Calculated properties

Crystal, Symmetry, Case, Theory, Remark, Result
Pt5Au, "P4/mmm, tetragonal", -, LDA+SOC, -, DOS within ~0.2 eV of EF 1.328 states/eV per atom
CsK2Br3, "P-3m1, trigonal", -, PBEsol, -, calculated direct band gap 4.260 eV
MnFe3, "P63/mmc, hexagonal", -, SevenNet-l3i5 (machine-learned potential), without LO-TO splitting, ω_max(Γ) 233 cm-1
Ag2CdGeSe2S2, "P1, triclinic", -, rev-vdW-DF2, -, calculated band gap 0.4 eV
LiAgP2, C2/m, -, PBEsol, -, volume 18 Å^3/atom
GaBNP, "Pmc21, orthorhombic", -, r²SCAN, -, distance from boron to the furthest atom in its first coordination sphere 1.674 angstrom
Sr2HgO3, I4/mmm, -, PBEsol, -, heat of formation -2.0 eV atom⁻¹
Sc2S2Se, Immm, -, r²SCAN, -, frequency of the lowest Γ-point optical mode (negative values denote imaginary frequencies) 78.30 cm-1
NaBiSe2, "R-3m, rhombohedral", -, HSE06, without LO-TO splitting, ω_max(Γ) 171 cm-1
LiCdInSe3, "Cm, monoclinic", -, MACE-MPA-0 (machine-learned potential), -, volume 28 Å^3/atom
Ti3Ta6Mo2W, "Immm, orthorhombic", -, r²SCAN+SOC, -, DOS within ~0.4 eV of EF 1.100 states/eV per atom
MgRh2In, "Fm-3m, cubic", -, HSE06, doubtful: it includes the strain energy of another functional's geometry, heat of formation -0.8 eV atom⁻¹
GdOF, "R-3m, rhombohedral", -, WC, -, magnetization M 2.3 μ_B/atom
AgZn2Ga, "R3m, rhombohedral", +2.25% shear strain between [1-100] and [11-20], PET-MAD-S 1.6 (machine-learned potential), without LO-TO splitting, ω_max(Γ) 209 cm-1
Tl2KGaF6, "Fm-3m, cubic", -, SevenNet-l3i5 (machine-learned potential), -, volume 18 Å^3/atom
NiGaSn, "F-43m, cubic", -, r²SCAN, -, elastic modulus C44 45.11 GPa; Poisson's ratio νH in the Hill approximation 0.317; polycrystalline P-wave velocity 4.568 km s⁻¹; transverse sound velocity vt of the polycrystalline aggregate 2.366 km s⁻¹; θD^el 305.3 K
CsK2Cu3As2, "R-3m, rhombohedral", -, r²SCAN+rVV10, -, volume 25 Å^3/atom
Ag2AuIn, P4/mmm, -, MACE-MPA-0 (machine-learned potential), -, heat of formation -0.1 eV atom⁻¹
Cu7Al, "P-6m2, hexagonal", on the lattice of Zn7Al, PBEsol, -, DOS within ~0.2 eV of EF 0.312 states/eV per atom
Sn3S2Te, P-3m1, -, r²SCAN, -, crystallographic density Dx 5.632 g/cm^3; nearest-neighbor distance averaged over all atoms 2.964 angstrom; lattice parameter a 4.250 angstrom; c-axis lattice parameter 10.33 angstrom; mean distance d_avg of the 6 nearest atoms from the Sn site 3.000 angstrom
Bi3SbS4Te2, Pm, -, rVV10, -, heat of formation -0.3 eV atom⁻¹
ScCoFeGe2, "I-4m2, tetragonal", -0.75% biaxial strain in the (001) plane, MACE-MPA-0 (machine-learned potential), -, strain energy per atom 0.572 meV/atom; avg. in-plane stress (+ = tension) -0.849 GPa
ZrSi5C6, R3, -, HSE06, -, calculated band gap 2.0 eV
MgOF, "C2/m, monoclinic", -, vdW-DF-cx, -, volume 10 Å^3/atom